compound & symmetry & system & theory & remark & substitution energy [eV] \\
\hline
CdCN2 & R-3m & Hf atom occupying a Cd lattice site (Hf_{Cd}), 1 in 8 & HSE06 & doubtful: it includes the strain energy of another functional's geometry & -0.95 \\